compound; functional; log10 of the holes per cm³; log10 of the compensating charge per cm³; log10 of the solubility per cm³; supersaturation [eV]
4H-SiC crystal grown at 1970 °C (anion share 1) with Al incorporated at 10^20.2 cm⁻³; HSE06 defect energies in mass action; 19.21; 17.42; 20.04; 0.133